Computed values

PtRuTa2 (I4/mmm, no. 139) | r2SCAN | real part of the relative permittivity at 633 nm: 10 | imaginary dielectric function ε_2(633 nm): 22
Al2BLaOs2 (P4/mmm, no. 123) | r2SCAN | real part of the relative permittivity at 633 nm: 3.7 | imaginary dielectric function ε_2(633 nm): 13